With Boltzmann equation in r2SCAN+U, we obtain for MgNi4O8 (space group R-3m, rhombohedral) (temperature: 300) a mean relative phonon linewidth at 300 K (r2SCAN+U) of 0.6 % and a wave-like tunneling fraction of the lattice thermal conductivity at 300 K from the Boltzmann transport equation with r2SCAN+U of 0.91 %. With Boltzmann equation in r2SCAN+U, we obtain for Cu5O2(AsO4)2 (space group P-1, triclinic) (temperature: 300) a mean relative phonon linewidth at 300 K (r2SCAN+U) of 4.1 % and a wave-like tunneling fraction of the lattice thermal conductivity at 300 K from the Boltzmann transport equation with r2SCAN+U of 18.00 %. Calculations on Nd2MnPdO6 (space group P21/c, monoclinic) (temperature: 300) with Boltzmann equation in r2SCAN+U yield a mean relative phonon linewidth at 300 K (r2SCAN+U) of 2.3 % and a r2SCAN+U coherence fraction κ_C/(κ_P + κ_C) at 300 K of 9.76 %. With Boltzmann equation in r2SCAN+U, we obtain for Mg2VO3 (space group C2/m, monoclinic) (temperature: 300) a mean relative phonon linewidth at 300 K (r2SCAN+U) of 0.6 %. Calculations on NaNi2IO6 (space group R-3) (temperature: 300) with Boltzmann equation in r2SCAN+U yield a mean relative phonon linewidth at 300 K (r2SCAN+U) of 1.7 % and a wave-like tunneling fraction of the lattice thermal conductivity at 300 K from the Boltzmann transport equation with r2SCAN+U of 2.59 %. Calculations on Al2VO5 (space group Cmcm, orthorhombic) with Boltzmann equation in r2SCAN+U yield a mean relative phonon linewidth at 300 K (r2SCAN+U) of 8.4 %. Calculations on LiLa4NiO8 (space group Cmmm, orthorhombic) with Boltzmann equation in r2SCAN+U yield a mean relative phonon linewidth at 300 K (r2SCAN+U) of 10.9 %. With Boltzmann equation in r2SCAN+U, we obtain for Bi2NiO6 (space group P42/mnm, tetragonal) a mean relative phonon linewidth at 300 K (r2SCAN+U) of 1.3 %. Calculations on wolframite-type MnMoO4 (space group P2/c) with Boltzmann equation in r2SCAN+U yield a mean relative phonon linewidth at 300 K (r2SCAN+U) of 2.4 %. With Boltzmann equation in r2SCAN+U, we obtain for spinel MnFe2O4 (space group Fd-3m, cubic) (temperature: 300) a mean relative phonon linewidth at 300 K (r2SCAN+U) of 1.9 % and a wave-like tunneling fraction of the lattice thermal conductivity at 300 K from the Boltzmann transport equation with r2SCAN+U of 3.04 %. With Boltzmann equation in r2SCAN+U, we obtain for Li3UO4 (space group I4/mmm) a mean relative phonon linewidth at 300 K (r2SCAN+U) of 29.1 %. With Boltzmann equation in r2SCAN+U, we obtain for LaMoO3 (space group Pnma) (temperature: 300) a mean relative phonon linewidth at 300 K (r2SCAN+U) of 2.2 % and a wave-like tunneling fraction of the lattice thermal conductivity at 300 K from the Boltzmann transport equation with r2SCAN+U of 7.13 %. With Boltzmann equation in r2SCAN+U, we obtain for Y3MoO6 (space group R-3, rhombohedral) a mean relative phonon linewidth at 300 K (r2SCAN+U) of 1.1 %. With Boltzmann equation in r2SCAN+U, we obtain for MnFeSiO4 (space group Pnma, orthorhombic) (temperature: 300) a mean relative phonon linewidth at 300 K (r2SCAN+U) of 3.5 % and a wave-like tunneling fraction of the lattice thermal conductivity at 300 K from the Boltzmann transport equation with r2SCAN+U of 15.29 %. Calculations on CoO2 (space group C2/m, monoclinic) with Boltzmann equation in r2SCAN+U yield a mean relative phonon linewidth at 300 K (r2SCAN+U) of 0.4 %. With Boltzmann equation in r2SCAN+U, we obtain for Ba2GdCu3O6 (space group P4/mmm) a mean relative phonon linewidth at 300 K (r2SCAN+U) of 3.2 %.